Computed values

compound & space group & system & method & remark & result \\
\hline
Nb0.733W0.267B & Cmcm & random alloy & DFT-r2SCAN & - & volume 11.1 Å³ per atom \\
Ti3O3N2 & Cm & C on N's site, site 2a at 0.56 0 0.36 & DFT-HSE06 & further charges may be stable & transition level above valence band (+3/-1) 1.84 eV; transition level below conduction band (+3/-1) 1.14 eV \\
ZnTiB$_{2}$O$_{6}$ & P2$_{1}$/c, No. 14 & Ti antisite on the Zn site & r²SCAN with HSE06 band edges & further charges may be stable & transition level above valence band (+2/+1) 3.03 eV; transition level below conduction band (+2/+1) 1.35 eV; transition level above valence band (+1/0) 3.69 eV; transition level below conduction band (+1/0) 0.70 eV \\
Mo0.897W0.103S2 & R3m & random alloy & DFT-HSE06 & - & gaps to the conduction edge at other points (near k = (0.18, 0.18, 0)) 1.51 eV \\